Calculated properties

[MACE-MPA-0 (machine-learned potential)] (11-20) In2GaAl2As5 surface (R3m, #160), 6.2 Å slab: surface energy γ = 0.52 J/m2
[PBE] InGaSc2O6 (Cm, #8): atomic volume = 12.3 Å³ per atom
[PBE+D3(BJ)] VSSe (P6_3mc, #186), Cl_S defect, 1 out of 8: unit-cell parameter a = 3.228 angstrom, c-axis length = 11.88 angstrom, average bond length at the dopant site (3 nearest neighbors) = 2.456 angstrom, relative change in volume per atom = 1.758 %
[SevenNet-l3i5 (machine-learned potential)] CoPtCu (P3m1, #156): arithmetic mean of the Voigt and Reuss shear moduli = 68.94 GPa, aggregate Young's modulus Y (VRH) = 190.0 GPa, elastic constant C11 = 394.0 GPa, elastic constant C12 = 217.2 GPa, elastic constant C13 = 188.8 GPa, elastic constant C33 = 363.6 GPa
[r²SCAN] (110) RuNi surface (P4/mmm, #123), 10.9 Å slab: work function φ = 4.88 eV
[PET-OMat-S (machine-learned potential)] Ca3SSe2 (P-6m2, #187): formation enthalpy = -1.99 eV atom⁻¹
[HSE06@PBE] Bi3SbSeTe5, neutral Te vacancy (site 5 of 5) in a sheet, 20-atom cell (remark: doubtful): VBM depth below vacuum = 5.10 eV
[r²SCAN] MoGeSi (Pmn2_1, #31), Al_Ge defect (10-fold site), 25% Al doping: density of states within about 0.4 eV of the Fermi energy = 0.234 states/eV per atom
[r²SCAN] (10-10) wurtzite InSb surface, 8.0 Å slab: E_vac − E_CBM = 3.85 eV; vs expt.: InSb (cubic, F-43m): electron affinity 4.59 eV
[LDA] SnSi2Ge3 (P3m1, #156), P_Ge defect (next to 3 Si and 1 Sn), 16.7% P doping (remark: doubtful: the average over energy may be far from the value at the Fermi level itself, and can even change the other way): density of states within about 0.4 eV of the Fermi energy = 0.157 states/eV per atom
[rev-vdW-DF2] rhombohedral SbI3 (R-3), sheet, 1 layer: cleavage energy = 0.19 J/m2
[SCAN] 4H-SiC, neutral V_C defect (site 1 of 2), Si-rich case, periodic cell with 32 atoms (remark: doubtful: it includes the strain energy of another functional's geometry): defect formation enthalpy ΔH_f = 4.13 eV